Task: estimate the PBE result for MnP-type CrP(010) surface in Pnma, no. 62 (thickness t = 6.0 Å) (remark: doubtful).
Answer: theoretical band gap 0.0 eV

Q: What does BLYP give for MoRu(11-20) surface in P-6m2, no. 187 (thickness t = 6.9 Å)?
A: The theoretical band gap is 0.0 eV.
In the lab, bulk Mo0.5Ru0.5 (alloy) shows a band gap of 0 eV (a metal, no gap).